DFT results

crystal & space group & case & functional & remark & result \\
\hline
CuRu$_{3}$V$_{2}$ & P4/mmm, no. 123 & - & DFT-r2SCAN & - & resistivity from phonons at 300 K (in the basal plane) 14.03 μΩ cm; resistivity from phonons at 300 K (along c) 18.77 μΩ cm; electron-phonon coupling constant λ 0.225; electrons' mean free path at 300 K 12.47 nm \\
AgCaCsTe$_{2}$ & I$\bar{4}$m2, no. 119 & - & DFT-PBEsol & without LO-TO splitting & highest zone-center phonon frequency 219 cm⁻¹ \\
CuHfPdPt & I$\bar{4}$m2, no. 119 & - & optB88-vdW & - & lowest optical phonon at the zone centre (negative if imaginary) 119.9 cm⁻¹ \\
Rb2MgCdF6 & Fm-3m & - & DFT-PBEsol & - & static dielectric constant 7.9 \\
CaNi$_{4}$O$_{8}$ & R$\bar{3}$m, no. 166 & - & DFT-HSE06 & doubtful & calculated band gap 1.66 eV \\
beta-tellurium trioxide & - & +1.6% biaxial strain in the (10-10) plane, other dimensions held & HSE03 & - & calculated smallest direct gap 2.400 eV \\
Sc8In & I4/mmm & - & PET-OMat-S (machine-learned potential) & - & volume 24.2 Å³ per atom \\
Au$_{2}$CdF$_{8}$ & C2/m, no. 12 & - & optB88-vdW & doubtful & mean electron effective mass 1.68 electron masses \\